Computed values

Formula; Space group; Case; Method; Remark; Result
Mo; Im-3m; Ru-Cl pair (Ru on Mo's site and Cl on Mo's site), 108-site supercell, 3.04 Å apart on lattice sites 2.73 Å apart, no shared host neighbours; r²SCAN; this method missed its lab check on indium's pairs in Cu and Ag; pair binding energy (positive when binding is favorable) 0.347 eV
single W adatom on bare WC(0001), ending in W; -; -; rev-vdW-DF2; the same calculation in r2SCAN+rVV10 missed its lab check on barriers; surface migration energy by the hopping mechanism, easiest direction 0.542 eV
bilayer of GaSe-type GaInS2 (S-In-Ga-S from the bottom) on GaSe midway between AbbA BaaB and AbbA CbbC stacking; -; anion positions in capital letters, lowest plane first, strained to remove the lattice mismatch; HSE06-D3(BJ) on r2SCAN+rVV10 geometries; "not checked against measurements; sensitive to the layer spacing, which this method didn't relax"; E_rel vs. AbbA BaaB stacking 19.54 meV per unit cell
zinc blende ZnS; F-43m; Cd_Zn; r2SCAN with HSE06 band edges; -; single stable charge state of the dopant 0.00 e
gas-phase dissociative electron attachment e⁻ + Mg(NHMe)(NEtMe) → Mg(NHMe)⁻ + NEtMe; -; -; ωB97M-V//ωB97X-D3(BJ); not checked against measurements; Eth (thermochemical, 0 K) 1.88 eV
Mg at the Σ5 CSL twist boundary on the (001) plane of fcc Rh; -; dopant on Rh site, 1.38 dopant atoms/nm²; LAK + Landauer transport; "the same calculation in r2SCAN missed its lab check on pure metals' clean boundaries; may not be converged"; "impurity-induced excess boundary resistance (resistance × area) 0.060 fΩ m²; RA 0.435 fΩ m²; mean electron reflectivity 51.1 %; Landauer conductance per unit cross-sectional area 1.174 ×10¹⁵ S/m²"
cubic In2O3; -; Ag_In, charge -1, spin 1/2, on the In site with 6 O at a mean 2.19 Å, about C2 symmetry, nucleus: In with 6 O at 2.14 to 2.24 Å, 3.77 Å from the atom with the most spin, mean of 2 alike; PBEsol on HSE06 geometries; -; Voronoi atomic spin population ρ 0.002 electrons
decomposition SiI2N(CH3)2* → N(CH3)2* + SiI2* on Si/Ti-terminated C54-structured TiSi2(131) (axes a < b < c); -; -; optB88-vdW//rev-vdW-DF2; "not checked against measurements; an adsorbate has partly split"; reaction energy with each species adsorbed separately 0.15 eV
clean GaAs(001)-c(4×4)α; -; "reaction Si2H6(g) → SiH3* + SiH3* (dissociative adsorption; SiH3 goes to the Ga atom and SiH3 to the As atom) at the two atoms of one dimer (bare Ga and bare As), the dimer is the middle one of its block, 1.28 nm² cell"; RPBE//r2SCAN+rVV10; r2SCAN+rVV10 missed its lab check on barriers; "activation barrier relative to the adsorbed state 1.07 eV; saddle-point energy relative to the separated reactants 1.34 eV; reverse reaction barrier 1.49 eV; overall kinetic barrier (largest cumulative energy climb between any state and a later one) 1.34 eV"
free-standing 2H-MoSe2 monolayer with an Al interstitial inside the layer; -; -; r2SCAN+rVV10; "the same atoms are lower as another defect; its charges may be different centres; such values missed their lab check"; "transition level ε(1+/0) measured from the VBM 0.25 eV; donor ionization energy (1+/0) 1.32 eV; position of the +1/0 defect transition level relative to E_vac -5.33 eV; acceptor ionization energy (0/1-) 0.99 eV; transition level ε(0/1-) measured down from the CBM 0.58 eV; position of the 0/-1 defect transition level relative to E_vac -4.59 eV"
SiO2-covered GaN(1-100); -; "Si atom (bonded to 3 O at 1.62 to 1.66 Å and 1 Si at 2.44 Å; 1.4 Å from the defect's centre; 5.7 Å into the amorphous SiO2 from the interface) at an O vacancy (charge 0; 5.5 Å into the amorphous SiO2 from the interface) in a stack"; HSE06 ΔSCF; "atoms' shifts narrowly missed their lab check; one small model of the interface; the frozen core made Si's shifts 12% too large in test molecules"; defect-induced shift in the Si 2p binding energy of the same atom -0.52 eV
rearranged amorphous Si3N4 with NH2 and NH, then modified by adding 3.4 HF per nm²; -; recoil ejection of SiF(NH2) from the surface, 14.58 eV center-of-mass recoil of SiF(NH2) along the outward normal, with its Si atom 2.02 Å below the highest atom and 2 Si-N bonds to the substrate, cell area 1.16 nm², T = 0 K, one trajectory; r2SCAN molecular dynamics; a learned potential made the glass; "perpendicular kinetic energy E⊥ of SiF(NH2) at 8.08 fs 12.13 eV; perpendicular kinetic energy E⊥ of SiF(NH2) at 16.67 fs 8.26 eV; perpendicular kinetic energy E⊥ of SiF(NH2) at 29.27 fs 3.98 eV; perpendicular kinetic energy E⊥ of SiF(NH2) at 47.19 fs 1.22 eV; perpendicular kinetic energy E⊥ of SiF(NH2) at 81.17 fs 0.58 eV; perpendicular kinetic energy E⊥ of SiF(NH2) at 119.64 fs 0.55 eV"
amorphous oxide with a metal composition of In:Ga:Zn = 2:3:1; -; "In atom (with a share of the trapped electrons; neighbours O at 2.13, 2.15, 2.18 and 2.20 Å; nearest metal In at 2.77 Å; 2.04 Å from the defect) at an O vacancy with one H 2.6 Å away (charge -1; as H on metal; the missing O was bonded to 3 In; the metals nearest to the vacant site are In at 1.5 Å, In at 2.0 Å, In at 2.3 Å, Ga at 3.1 Å and Zn at 3.2 Å)"; HSE06 ΔSCF on r2SCAN geometries; "not checked against measurements; a learned potential made the glass; metals trap two of the electrons, and in HSE06 such forms are almost never as stable as charge +1; without the cell's charged background, about 0.2 eV higher per unit of positive charge"; In 3d chemical shift in binding energy, referenced to the average of all In sites in the defect-free film -0.52 eV
a-SiO2 surface at a coverage of 4.1 F nm⁻²; -; "etch step (*O)2SiF2 + CF2(g) → (*O)SiF2-CF2-*O (CF2 inserting into the Si-O back bond; once the site has reacted with 1 HF), initial bonds (Å) of one Si at the site: F 1.56, F 1.57, O 1.60, O 1.60, bond broken: 1.60 Å, cell area: 1.45 nm²"; RPBE//r2SCAN+rVV10; "not checked against measurements; one patch of a glass that a learned potential made; one site of one small amorphous model; the surface is metastable, as it has a lower form"; "energy of adsorption before reaction (negative = favourable) 0.15 eV; E(product) − E(separated reactants) -0.07 eV"
amorphous In-Ga-O with In:Ga = 1:5; -; Ga atom (bonded to 6 O at 1.86 to 2.15 Å), defect-free, melt-quenched sample 7; r²SCAN; "such values missed their lab check; a learned potential made the glass"; "⁷¹Ga C_Q -25.5 MHz; quadrupolar asymmetry parameter ηQ 0.37"
Ti substitutional at the Se site of freestanding single-layer InSe; -; -; rev-vdW-DF2; "the same atoms are lower as another defect; such values missed their lab check"; "acceptor ionization energy (0/1-) 1.59 eV; transition level ε(0/1-) measured down from the CBM -0.12 eV; position of the 0/-1 defect transition level relative to E_vac -4.57 eV"